| compound | symmetry | case | theory | E_vac − E_VBM [eV] |
|---|---|---|---|---|
| NaTl2CrCl6 | P-3m1 | (10-10)-oriented surface, 6.0 Å thick | HSE12s | 7.55 |